DFT results

SiO2(101) (α-cristobalite, single SiOH: 4.9 nm⁻²), C atom (in C3H8Si; bonded to 3 H and Si; one of 2 alike) of the adsorbed product of the step O-SiMe3* + H → O-SiMe2(CH2)* + H2 (earlier: SiMe3(NMe2) binds at O-H and loses NMe2 as HNMe2), coverage 0.61 per nm²; HSE06 ΔSCF on r2SCAN+rVV10 geometries (remark: not checked against measurements; the product may have lower forms); core-level C 1s binding-energy shift (relative to C bonded to 3 H and Si in gaseous SiMe3(NMe2)) 0.07 eV